DFT results

Task: estimate the PBEsol on HSE06 geometries result for Zn in an interstitial position in Si (elemental silicon) (spin-1/2 center with charge +1 and near-Td symmetry) (remark: probably depends on the cell's size).
Answer: total spin-up minus spin-down population of the Si atoms 0.84 electrons and total spin-up minus spin-down population of the Zn atoms 0.16 electrons